When BeWO4 (P2/c) is calculated with r2SCAN, the cell volume per atom is 10.5 Å3/atom.